Calculated properties

[r²SCAN+rVV10] CaTi4Te8 in R-3m: density of states at the Fermi level = 0.56 per eV per atom
[r2SCAN] Sc₄In₅Ga₂ in #10: density of states at the Fermi level = 0.51 per eV per atom
[r2SCAN] Yb₃CoSn₆ in #63: density of states at the Fermi level = 0.55 per eV per atom
[r2SCAN] Ba₈PdSn₂ in #12: density of states at the Fermi level = 0.65 per eV per atom